First-principles data

According to HSE06 on r²SCAN geometries, an O atom (bonded to 1 In, 2 Ga and 1 Zn at 1.89 to 2.28 Å) in amorphous In-Ga-Zn oxide (In:Ga:Zn = 1:3:2) (defect-free, quenched sample 4) (remark: such values missed their lab check; a learned potential made the glass) has a C_Q(¹⁷O) of -3.07 MHz.
At the r²SCAN level, B3-type AlN with Dy at 8.33% cation-site occupancy (stress-free, one quasi-random Al44Dy4N48 cell) (remark: not checked against measurements) shows a lattice constant a of 4.444 Å.
According to transition-state theory on r²SCAN+rVV10, the reaction MoCl5 → MoCl4* + Cl* at a full inhibitor layer of bis(dimethylamino)dimethylsilane (bound by SiMe2(NMe2)2 → SiC6H17N2* + ½ H2; 2.0 per nm²) on Mo (110), bare (1.54 nm² cell, gas at 10 Pa) (remark: not checked against measurements; from a constrained structure, not a true saddle; other bonds change too; the adsorbed precursor is ionized, so this holds only at about one per cell; the inhibitors move aside, over an unknown barrier; with estimated vibrations) has a log10 of the net rate per site in s⁻¹ at 250 °C, ignoring competing reactions of 4.1, a log10 of the net rate per site in s⁻¹ at 400 °C, ignoring competing reactions of 4.1 and a log10 of the net rate per site in s⁻¹ at 550 °C, ignoring competing reactions of 4.0.
At the r²SCAN+rVV10//rev-vdW-DF2 level, the surface reaction AlClF* → AlF* + Cl* on the Al-terminated γ-TiAl(110) surface (remark: this method puts whole depositions too far uphill; the slab's lower magnetic state isn't used) shows a reaction energy with each species adsorbed separately of 0.48 eV.
At the r²SCAN level, an In atom (bonded to 4 O; to 5 O without the defect; 2.16 Å from the defect) at an O vacancy (charge 0; the missing O was bonded to 2 In and 2 Zn; nearest metals In at 1.7 Å, Zn at 2.1 Å, In at 2.2 Å, Zn at 2.6 Å and Ga at 3.2 Å) in amorphous oxide with a metal composition of In:Ga:Zn = 3:1:1 (remark: not checked against measurements; a learned potential made the glass; with the core hole its sign may differ) shows an initial-state ΔBE(In 1s) vs. the In mean in the defect-free film of 0.80 eV and an initial-state In 1s core-level shift (CLS) from the same atom's binding energy in the pristine structure of 0.42 eV.
According to r²SCAN+rVV10, the reaction OH* + EtOH → OEt* + H2O (EtOH = ethanol) on O-covered TiN(111) (1 ML O in the sites the next N layer would occupy), 1/3 of the O carrying H (0.93 nm² cell) has a d_Ti-O (new bond, product state) of 2.13 Å.
At the RPBE level, silicon dangling bond with two Si neighbors and one O neighbor, near the interface between Si(001) and HfO$_{2}$ (0.4 Å into the Si from interface 1, the upper (001) face of Si against HfO2, total charge 0, reaction: Si• + HF → Si-F + H) (remark: one path at one site in one model; the released atom ends up bonded, not free; an end point may not be fully relaxed; more than one step, with one saddle converged; the reactants have a lower arrangement; not checked against measurements) shows a forward barrier height of 0.23 eV.
According to transition-state theory on ωB97M(2)//PBE0-D3(BJ), the gas-phase reaction GaMe2(NEt2) → GaHMe2 + EtN=CHMe (remark: not checked against measurements) has a base-10 logarithm of the high-pressure limiting rate constant (in s⁻¹) at 200 °C of -4.0, a base-10 logarithm of the high-pressure limiting rate constant (in s⁻¹) at 300 °C of -0.9 and a base-10 logarithm of the high-pressure limiting rate constant (in s⁻¹) at 400 °C of 1.2.
According to RPBE, Co substituting for Si at the coincidence interface of B20 CoSi(001) with TiN(001) (one antisite atom per 0.77 nm², matched at 4:9 surface cells, rotated by 0°, TiN strained by -2.4% and -2.4%) (remark: the same calculation in r2SCAN missed its lab check; an idealized interface, with no sites tried inside the TiN; the interface was relaxed in a higher electronic state; the host has moments that may be an artifact) has a Rice–Wang ΔW per antisite atom segregated to the TiN fracture surface (negative if embrittling) of 4.11 eV.
At the r²SCAN-D4//ωB97X-D3(BJ) level, the gas-phase dissociative ionization e⁻ + ZnMe(OCH2CF3) → ZnMe⁺ + OCH2CF3 + 2 e⁻ (remark: not checked against measurements) shows a thermochemical threshold at 0 K of 11.26 eV.
At the rev-vdW-DF2 level, C overlayer of adatoms on Al-terminated NiAl(100) (1.0 nm² cell) (remark: not checked against measurements; the surface itself rearranges; at best metastable in rev-vdW-DF2) shows an E$_{f}$ per adsorbate at 10.0 nm⁻² (average, referenced to CH$_{4}$(g) and H$_{2}$(g)) of 1.91 eV.
At the PBEsol + Boltzmann transport level, CaZn$_{2}$Al$_{2}$ (I4/mmm, #139) (remark: the same calculation in r2SCAN missed its lab check) shows an electrical resistivity due to phonon scattering at 373 K, current along a of 9.81 μΩ-cm, a ρ$_{c}$(373 K), phonon-limited of 13.0 μΩ-cm and a directionally averaged electron-phonon resistivity at 373 K of 10.7 μΩ-cm.
According to LAK on r²SCAN geometries, an O atom (bonded to 3 In and 1 Ga at 1.90 to 2.29 Å) in InGaZnO$_{4}$ with an amorphous structure (defect-free, quenched sample 5) (remark: such values missed their lab check; a learned potential made the glass) has a C_Q(¹⁷O) of -3.10 MHz.
According to r²SCAN+rVV10, the tetragonal (P42/nmc) phase of Hf$_{0.5}$Zr$_{0.5}$O$_{2}$ doped with Pb on 9.38% of cation sites, with 4.69% of the O sites vacant for charge compensation (stress-free, one quasi-random Zr15Hf14Pb3O61 cell) (remark: this method missed its lab check; the tetragonal cell is distorted, and is tetragonal only on average) has a tr(ε^S)/3 (static, relative) of 28.5, a smallest principal value of ε$_{r}$^S (static) of 24.4, an intermediate principal component of the static permittivity tensor (clamped) of 29.4 and a maximum principal value of the clamped static dielectric tensor (constant strain) of 31.8.
According to CCSD(T)//ωB97X-D3(BJ), the gas-phase dissociative ionization e⁻ + IrI(CO)2 → Ir(CO)2 + I⁺ + 2 e⁻ (remark: not checked against measurements; includes a large, rough spin-orbit shift) has a thermochemical threshold at 0 K of 13.08 eV.
According to RPBE//rev-vdW-DF2, CHCHCHC adsorbed on Ru(0001) precovered with 3.9 N per nm² (1.02 nm² cell) (remark: the same calculation in rev-vdW-DF2 missed its lab check on clean surfaces; the layer rearranges into a higher form than its reference, and a lower one may exist; the search may have missed a lower arrangement of the layer) has an E$_{f}$ (vs. CH$_{4}$(g), H$_{2}$(g)) of 5.52 eV and a ΔΔE_ads vs. clean surface (positive = weaker binding) of 0.95 eV.
At the ωB97X-D3(BJ) level, the gas-phase protolysis Co(CH2CHCH2)(CO)3 + HCl → CoCl(CO)3 + CH3CHCH2 shows a Δ$_{r}$S(298 K, 1 bar) of 73.0 J/(mol K) and a ZPE correction to ΔH$_{rxn}$ of -0.3 kJ mol⁻¹.
At the r²SCAN-D4//ωB97X-D3(BJ) level, the gas-phase dissociative ionization e⁻ + Nb(NtBu)H → Nb(NtBu)⁺ + H + 2 e⁻ (remark: not checked against measurements) shows a thermochemical threshold at 0 K of 9.24 eV.
According to transition-state theory on optB88-vdW//r²SCAN+rVV10, MoO2Cl2 adsorbed on a full inhibitor layer of dichlorodimethylsilane (bound by SiMe2Cl2 + H* → SiC2H6Cl* + HCl; 3.6 per nm²) on amorphous Al$_{2}$O$_{3}$ with 7.2 OH per 100 Å² of surface (1.11 nm² cell, gas at 10 Pa) (remark: not checked against measurements; one patch of a glass that a learned potential made; the slab has a lower form; with estimated vibrations) has a log10 of the equilibrium fractional coverage by the intact molecule at 400 °C, ignoring reactions of -9.3.
According to r²SCAN+rVV10, Sr$_{3}$Ti$_{2}$O$_{7}$ in the Ruddlesden-Popper structure with lanthanum and sodium dopants on strontium sites (2 La and 2 Na in 2 formula units) (lowest arrangement found, stress-free, space group Cc, the ideal Ruddlesden-Popper cell's axes a ≤ b) (remark: not checked against measurements; the cell is polar, so this may be a frozen ferroelectric's response; includes local shifts around the defects) has a polarization estimated from nominal ionic charges of 10.7 μC/cm².
According to a collision-limit estimate on ωB97M-V//PBE0-D3(BJ), the gas-phase reaction BiH2(CF3) → BiH2 + CF3 (remark: not checked against measurements) has a log₁₀ of the upper-bound high-pressure-limit rate coefficient in s⁻¹ at 200 °C of -4.9, a log₁₀ of the upper-bound high-pressure-limit rate coefficient in s⁻¹ at 300 °C of -0.9 and a log₁₀ of the upper-bound high-pressure-limit rate coefficient in s⁻¹ at 400 °C of 1.8.
At the PBE0-D3(BJ)//ωB97X-D3(BJ) level, the gas-phase dissociative ionization e⁻ + CrOBr → CrBr⁺ + O + 2 e⁻ (remark: not checked against measurements) shows a thermochemical threshold at 0 K of 12.85 eV.
At the ωB97M-V//PBE0-D3(BJ) level, the gas-phase reaction Al(N(CH3)2)2(MeCp) → AlH(N(CH3)2)2 + cyclo[C(CH2)CHCHCHCH] (remark: not checked against measurements) shows an enthalpy of reaction at 298 K of 177.3 kJ mol⁻¹.
At the B2GP-PLYP-D3(BJ)//ωB97X-D3(BJ) level, the gas-phase dissociative electron attachment e⁻ + InH2(NHMe) → InH2⁻ + NHMe (remark: not checked against measurements) shows a thermochemical threshold at 0 K of 1.67 eV.